DFT results

triclinic Ca4GeHf3O12 (space group P-1, triclinic) / r2SCAN meta-GGA / bulk elastic modulus 176 GPa
cubic LiCl(100) on monoclinic ScTaO4(110) / r2SCAN+rVV10 / W_sep 0.380 J/m^2 / shortest interfacial contact distance 1.98 Å / interfacial dipole 0.203 eV
a-Al2Ba2O5/GaN interface / r2SCAN meta-GGA (remark: a learned potential made the glass) / mass density of the insulator 4.29 g/cm³ / gate dielectric optical permittivity ε_opt 2.97
tetragonal lead hafnium oxide (PbHfO4) (space group I4_1/a, tetragonal) / r2SCAN meta-GGA / D_calc 10.36 g/cm³ / decomposition energy (negative if stable) 54 meV atom⁻¹ / E_coh per atom 5.75 eV/atom